With PBEsol+SOC, we obtain for tetragonal Rh2HoB2C in I4/mmm (remark: not the ground state) a net moment of 0.61 μB per atom.
Calculations on a sheet of TiMn2S6 in C2/m (1 layer) with r2SCAN meta-GGA yield a net moment of 0.67 μB per atom.